monoclinic LiTaF6 (lithium hexafluorotantalate) (C2/m, no. 12), in the LiVF6 lattice by DFT (r2SCAN) -> static ε_r 6
tetragonal PtCoNi2Ge2 (P4mm, no. 99) by MACE-MPA-0 (machine-learned potential) -> highest zone-center phonon frequency of the computed cell 307.7 cm^-1, mixing enthalpy with respect to P4mm PtNi3Ge2 and P4mm PtCo3Ge2 2.446 meV per atom
NaLiZn2I6 (Cm) by hybrid DFT (HSE06) -> computed E_g (direct) 3.575 eV
monoclinic Au2Ga2GeO6 (C2/m, no. 12), at 9 GPa by PET-OMat-S (machine-learned potential) (remark: without LO-TO splitting) -> highest phonon wavenumber at q = 0 (without LO–TO splitting) 685 cm^-1
rhombohedral Cs2AgCl (R3m, no. 160) by B3PW91 -> computed E_g (direct) 2.822 eV
tetragonal Mn2FeAl (P4/mmm, no. 123) by AM05 -> total magnetic moment per atom 1.4 Bohr magnetons per atom
LiNbO3-type lithium metatantalate, biaxially strained by +4.5% in the (0001) plane, cell otherwise fixed by vdW-DF-cx -> E(ε) − E(0) 33.76 meV per atom, average in-plane normal stress (+ tensile, − compressive) 10.08 GPa
cubic ceric oxide, biaxially strained by -4.5% in the (110) plane, cell otherwise fixed by DFT (r2SCAN) -> static ε_r 21; vs experimental value: unstrained CeO2 (Fm-3m): static permittivity 22 (ceramic)